First-principles data

Cu3AgCd2Ge2S2Te6 (P1) | DFT-PBEsol | alloy formation enthalpy from the Cm parent compounds Cu2CdGeSTe3 and Ag2CdGeSTe3 2.412 meV atom⁻¹